DFT results

Task: estimate the r2SCAN+rVV10 result for an isolated TiO2(101) slab of 6 cation layers cleaved from bulk anatase (I41/amd) (2×1 surface cell, unpassivated surfaces, 1 Al_Ti and 1 F_O co-doping per 39 Å² supercell, dopants in the next-to-outermost cation layer) (remark: this method missed its lab check).
Answer: dopant site energy relative to the mid-film position (negative = more stable) -0.050 eV per Al